Computed values

## Ru2CrSb (Fm-3m)
r²SCAN results
mean Bader charge (Ru): -0.64 e
mean Bader charge (Cr): 0.90 e
mean Bader charge (Sb): 0.37 e